Computed values

formula	space group	system	theory	energy of substitution [eV]
tetragonal GeSc2Te4	I-4m2	substitutional indium impurity at the germanium site, 1 in 5	PBE	-0.08